Simulation summary

Crystal  Space group  System  Functional  Remark  ⁷⁵As principal hyperfine coupling constant of smallest magnitude [MHz]  ⁷⁵As hyperfine principal component A_2 (ordered by magnitude) [MHz]  ⁷⁵As principal hyperfine coupling constant of largest magnitude [MHz]
zinc blende gallium arsenide  F-43m  V_As defect, charge 0, spin 1/2, about Cs symmetry, nucleus: As with 4 Ga at 2.44 to 2.48 Å, 2.48 Å from the atom with the most spin, mean of 2 alike  HSE06  this charge is never the stable one; the isotropic part lacks core polarization; in a test radical the isotropic part was over 25% off the all-electron value  104  109  159